Compound & System & Method & Remark & Result \\
\hline
free-standing ZrO$_2$ slab (parent phase: polar orthorhombic Pca21, orientation: (100), cation layers: 6) & spontaneous polarization along c, 1×2 cell, bare surfaces, 1 Zr replaced by Hf per 51 Å² cell, dopants at the slab centre & r²SCAN+rVV10 & not checked against measurements; the doped film is only metastable & solution energy (taking up monoclinic HfO2 and giving off monoclinic ZrO2) 0.025 eV per Hf; magnitude of the change on doping in the vacuum-level step 0.02 eV \\
free-standing TiO$_2$ in the rutile structure (P42/mnm, (110) slab, thickness = 6 cation layers) & 2×1 lateral cell (38 Å²), no adsorbates, 1 substitutional Hf at Ti sites, dopants in the subsurface cation layer & one-shot HSE06 on r²SCAN+rVV10 orbitals and geometries & not checked against measurements & solution energy (taking up monoclinic HfO2 and giving off rutile TiO2) 0.462 eV per Hf \\